Simulation summary

NaAlO₂ (P6₃/mmc, hexagonal) by DFT-PBEsol (remark: doubtful) => harmonic mean of the directional hole effective masses 1.030 mₑ
Be₆Te₅O (P31m, trigonal) by DFT-r2SCAN => harmonic mean of the directional hole effective masses 0.362 mₑ, isotropic shear modulus μ (Hill approximation) 48.16 GPa, E_VRH 117.8 GPa, highest zone-center phonon frequency of the computed cell 603.9 1/cm, ΔH_mix relative to BeO (P63mc) and BeTe (P63mc) 212.3 meV atom⁻¹, isotropic Poisson ratio (VRH) 0.223
Ag2CuVTe4 (P-42m) by DFT (LDA) => harmonic mean of the directional hole effective masses 0.444 mₑ
BaAu₂SiTe₃Se (P1, triclinic) by DFT-PBEsol (remark: doubtful: the gap is so narrow that the bands may be inverted) => harmonic mean of the directional hole effective masses 0.333 mₑ
POCl (P4/nmm) by rev-vdW-DF2 => harmonic mean of the directional hole effective masses 0.741 mₑ
ordered Al₀.₇₅In₀.₂₅P₀.₅As₀.₂₅Sb₀.₂₅ (P1, triclinic) by DFT-PBEsol => harmonic mean of the directional hole effective masses 0.229 mₑ, isotropic shear modulus μ (Hill approximation) 35.77 GPa, E_VRH 91.53 GPa, highest zone-center phonon frequency of the computed cell 422.9 1/cm, ΔH_mix relative to In₄P₂AsSb (I-4) and Al₄P₂AsSb (I-4) 2.071 meV atom⁻¹, isotropic Poisson ratio (VRH) 0.279
LiInSSe (I2₁2₁2₁, orthorhombic) by SCAN+rVV10 => harmonic mean of the directional hole effective masses 0.525 mₑ
K₂SnCd₂Te₄ (C2/m, monoclinic) by DFT-PBEsol (remark: doubtful) => harmonic mean of the directional hole effective masses 0.531 mₑ
Cd3HgZn2Se6 (P3m1) by DFT-r2SCAN => harmonic mean of the directional hole effective masses 0.254 mₑ
Ca₂AuO₂Br (R-3m, rhombohedral) by v2-sregTM (remark: doubtful) => harmonic mean of the directional hole effective masses 7.160 mₑ
In₃P₂As (Imm2, orthorhombic) by TM => harmonic mean of the directional hole effective masses 0.115 mₑ
LuAuO₂ (P6₃/mmc, hexagonal) by DFT-r2SCAN => harmonic mean of the directional hole effective masses 0.708 mₑ